{"compound": "Ni3B2", "space_group": "Immm, #71", "system": "-1% uniaxial strain along [001]", "experiment": "unstrained Ni3B2 (phase not stated): density = 7.5 g/cm³ (pycnometric)", "method": "r2SCAN", "a-axis lattice constant [Å]": 3.077, "b lattice parameter [Å]": 4.397, "lattice constant c [Å]": 6.186, "ρ [g/cc]": 7.846, "average nearest-neighbour interatomic distance [Å]": 1.973, "distance from nickel to the closest atom in its first coordination shell [Å]": 2.023}
{"compound": "Ga2In2Au7", "space_group": "C2/m, #12", "system": "-0.5% biaxial strain in the (001) plane", "method": "HSE06", "density of states N(E) averaged over approximately EF ± 0.4 eV [states/eV per atom]": 0.247, "energy relative to the unstrained structure [meV atom⁻¹]": 0.416, "mean biaxial stress (tension positive) [GPa]": -0.554}
{"compound": "Cu3Ti2", "space_group": "I4/mmm, #139", "system": "-0.5% biaxial strain in the (001) plane", "method": "HSE06", "remark": "doubtful: the k-mesh, or the interpolation on it, may be too coarse", "maximum local spin moment [μB]": 0.584}
{"compound": "AlHf7N2", "space_group": "Fm-3m, #225", "method": "PET-MAD-S 1.6 (machine-learned potential)", "E_form [eV atom⁻¹]": -0.88}
{"compound": "Bi2CdS4", "space_group": "R-3m, #166", "method": "rev-vdW-DF2", "Hill shear modulus [GPa]": 22.20, "Hill-averaged Young's modulus [GPa]": 56.24, "elastic modulus C11 [GPa]": 93.55, "elastic modulus C12 [GPa]": 35.98, "elastic modulus C13 [GPa]": 23.43}
{"compound": "C42F28", "space_group": "P-1, #2", "method": "r²SCAN+rVV10", "E_form [eV atom⁻¹]": -0.72}
{"compound": "WNb2TaTe8", "space_group": "P-6m2, #187", "method": "r²SCAN-L", "density of states N(E) averaged over approximately EF ± 0.4 eV [states/eV per atom]": 0.618}
{"compound": "RuSe4", "space_group": "C2/m", "method": "rev-vdW-DF2", "density of states N(E) averaged over approximately EF ± 0.4 eV [states/eV per atom]": 0.393}